Simulation summary

| Crystal | Symmetry | Case | Theory | Remark | eQV_zz/h for ³⁵Cl [MHz] | Voronoi spin population of the atom [electrons] |
|---|---|---|---|---|---|---|
| 4H-SiC | P63mc | Cl–C defect pair (Cl_C–C_Si), 4H polytype, charge 0, spin 1/2, on the hexagonal site of C and the quasi-cubic site of Si, about Cs symmetry, nucleus: Cl with 3 Si at 2.18 to 2.51 Å, part of the defect, 2.51 Å from the atom with the most spin | r²SCAN on HSE06 geometries | - | 25.8 | 0.018 |
| monoclinic ZrO2 | P21/c | Ga–Cl defect pair (Ga_Zr–Cl_O), charge +1, spin 1/2, on the O site with 3 Zr at a mean 2.09 Å, about C1 symmetry, nucleus: Cl with 1 Ga at 2.34 Å and 2 Zr at 2.50 to 2.62 Å, part of the defect, 2.87 Å from the atom with the most spin | DD-PBE0 on HSE06 geometries | this charge is never the stable one | -17.3 | 0.016 |